Calculated properties

formula, symmetry, case, theory, result
Ru2NiSi6, Immm, -, SevenNet-l3i5 (machine-learned potential), average volume per atom 14.3 A^3/atom
YSc3InN5, Cm, under biaxial strain of -1.5% in the (010) plane, PET-OMAD-S (machine-learned potential), E(ε) − E(0) 6.975 meV atom⁻¹; avg. in-plane stress (+ = tension) -6.294 GPa